Simulation summary

At the r²SCAN level, Ti3Ni4Ge2Si2 (Immm) (-2% biaxial strain in the (001) plane) shows a DOS near EF (about ±0.4 eV) of 0.509 states/eV per atom, an energy difference ΔE with respect to the unstrained lattice of 13.12 meV/atom and an average in-plane stress (σxx + σyy)/2 (tensile > 0) of -7.946 GPa.

At the LDA level, hexagonal CrC2 (P6/mmm, hexagonal) (remark: not the ground state; doubtful: it relaxed to a cell whose proportions differ from the given one's by over 8%) shows a magnetic moment of 0.00 μ_B/atom.